According to r²SCAN+rVV10, Hf0.5Zr0.5O2:Ba (Pca2₁, 3.12% cation-site substitution, 1.56% of O sites vacant for charge balance) ((001) epitaxial film, -3% biaxial strain, alloy modeled by one Zr16Hf15BaO63 SQS) has an average dynamical charge of Ba, Born (transverse) of 2.89 e, an average dynamical charge of Hf, Born (transverse) of 5.24 e, an average dynamical charge of Zr, Born (transverse) of 5.31 e and an average dynamical charge of O, Born (transverse) of -2.64 e.

At the r²SCAN+rVV10 level, HfO2:Ba (Pca2₁, 3.12% cation-site substitution, 1.56% of O sites vacant for charge balance) ((001) epitaxial film, -1% biaxial strain, alloy modeled by one Hf31BaO63 SQS) shows an average dynamical charge of Ba, Born (transverse) of 2.88 e, an average dynamical charge of Hf, Born (transverse) of 5.19 e and an average dynamical charge of O, Born (transverse) of -2.60 e.

At the r²SCAN+rVV10 level, monoclinic (P21/c) Hf0.5Zr0.5O2 with Ba on 6.25% of the cation sites and compensating vacancies on 3.12% of the O sites (clamped to the polar phase's (111) plane at -2% biaxial strain, in its own lowest orientation, one quasi-random Hf15Zr15Ba2O62 cell) shows an average dynamical charge of Ba, Born (transverse) of 2.88 e, an average dynamical charge of Hf, Born (transverse) of 5.18 e, an average dynamical charge of Zr, Born (transverse) of 5.23 e and an average dynamical charge of O, Born (transverse) of -2.61 e.

According to r²SCAN+rVV10, monoclinic HfO2, space group P21/c, doped with barium (3.12% of cation sites) and containing 1.56% compensating oxygen vacancies (fully relaxed, single Hf31BaO63 SQS) has an average dynamical charge of Ba, Born (transverse) of 2.89 e, an average dynamical charge of Hf, Born (transverse) of 5.12 e and an average dynamical charge of O, Born (transverse) of -2.57 e.

At the r²SCAN+rVV10 level, charge-compensated Ba-doped tetragonal ZrO2 (P42/nmc) with Ba on 3.12% of cation sites and vacancies on 1.56% of O sites (Zr31BaO63 SQS supercell, one configuration, matched to the polar phase's (001) plane at -1% biaxial strain, own lowest-energy orientation) shows an average dynamical charge of Ba, Born (transverse) of 2.84 e, an average dynamical charge of Zr, Born (transverse) of 5.43 e and an average dynamical charge of O, Born (transverse) of -2.71 e.

At the r²SCAN+rVV10 level, monoclinic (P21/c) ZrO2 with Ba on 6.25% of the cation sites and compensating vacancies on 3.12% of the O sites (clamped to the polar phase's (001) plane at 0% biaxial strain, in its own lowest orientation, one quasi-random Zr30Ba2O62 cell) shows an average dynamical charge of Ba, Born (transverse) of 2.88 e, an average dynamical charge of Zr, Born (transverse) of 5.26 e and an average dynamical charge of O, Born (transverse) of -2.64 e.

According to r²SCAN+rVV10, Ba/Mo co-substituted ZrO2 (monoclinic, P21/c) with cation fractions of 6.25% and 6.25%, respectively (fully relaxed, single Zr28Ba2Mo2O64 SQS) (remark: the monoclinic phase is strongly distorted) has an average dynamical charge of Ba, Born (transverse) of 2.93 e, an average dynamical charge of Zr, Born (transverse) of 5.37 e, an average dynamical charge of Mo, Born (transverse) of 6.55 e and an average dynamical charge of O, Born (transverse) of -2.64 e.

According to r²SCAN+rVV10, polar orthorhombic ZrO2 (space group Pca2_1) with 6.25% of the cations replaced by Ba and 6.25% by W (fully relaxed, single Zr28Ba2W2O64 SQS) has an average dynamical charge of Ba, Born (transverse) of 2.91 e, an average dynamical charge of Zr, Born (transverse) of 5.41 e, an average dynamical charge of W, Born (transverse) of 6.73 e and an average dynamical charge of O, Born (transverse) of -2.67 e.